crystal	case	functional	remark	shortest H-Si distance (adsorbate H, surface Si) [angstrom]
H(ads) on WSi<sub>2</sub>(112) (tetragonal, Si termination, Si precoverage 12.1 nm⁻²)	cell cross-section 1.24 nm^2	rev-vdW-DF2	the surface itself rearranges	1.50